First-principles data

1. stannic sulfide (space group I4̄2d): Kwant, on bands from HSE06 with spin-orbit coupling J_tunnel at 0.3 V reverse bias -5.4 log₁₀ of A/cm²
2. Ag3Zn2SbO6 (space group R-3c), plane: (0 0 1), donors: 10, acceptors: 10, bias: 0.3, permittivity: 2.01: Kwant, on bands from HSE06 with spin-orbit coupling (remark: with a chosen permittivity of 2.01) J_tunnel at 0.3 V reverse bias 2.6 log₁₀ of A/cm², tunneling resistance-area product (RA) at zero bias -0.6 log₁₀ of Ω cm², J_peak (forward tunnelling) -1.4 log₁₀ of A/cm²
3. Ga4GeSb2Te (space group I-42m), donors: 5, acceptors: 5, bias: 0.3: Kwant, on bands from HSE06 with spin-orbit coupling J_tunnel at 0.3 V reverse bias 6.4 log₁₀ of A/cm², tunneling resistance-area product (RA) at zero bias -6.6 log₁₀ of Ω cm², J_peak (forward tunnelling) 5.2 log₁₀ of A/cm²